Simulation summary

Within HISS, the (10-10) face of La2Rh3Ge (space group P6_3/mmc, No. 194) (film 4.9 angstroms in thickness) (remark: doubtful: it includes the strain energy of another functional's geometry) is found to have an E_surf of 1.28 J/m^2.
Y2GeCl2 (space group P-3m1, No. 164) was studied in rVV10, where its ΔEf equals -1.78 eV per atom.
In3Se2 (space group R-3m, No. 166) was studied in DFT-r2SCAN, where its cell volume per atom equals 27.0 A^3/atom.
Within SevenNet-0 (machine-learned potential), HfRh6Al5 (space group Cmmm, No. 65) is found to have a min. optical phonon freq. at Γ (imag. as negative) of 70.13 cm⁻¹.
The (110) surface of InSnI3 (space group C2/m) (4.3 Å film) was studied in DFT-HSE06, where its ionization potential equals 6.28 eV.
The (010) surface of In6Ga2Bi (space group C2/m) (9.4 Å film) was studied in DFT-r2SCAN (remark: doubtful: it includes the strain energy of another functional's geometry), where its E_surf equals 0.35 J/m^2.
A 2D sheet of WSSe (space group Pnma, No. 62) (3-layer stack) was studied in r2SCAN+D3(BJ) (remark: doubtful), where its me* equals 0.58 m_e.
Within DFT-HSE06, P substituting for S (site 1 of 2) in Pb7S3Se4 (space group C2/m) (1 in 9) (remark: doubtful: it includes the strain energy of another functional's geometry) is found to have a ΔE_sub of 1.99 eV.